Simulation summary

Within r²SCAN+rVV10, the tetragonal (P42/nmc) phase of Hf0.5Zr0.5O2 doped with Sr on 3.12% of cation sites, with 1.56% of the O sites vacant for charge compensation (lattice-matched to the polar phase's (111) plane under 0% biaxial strain, own minimum-energy orientation, cation disorder from a single Zr16Hf15SrO63 SQS) is found to have an average biaxial film stress σ_f (compressive negative) of -0.2 GPa.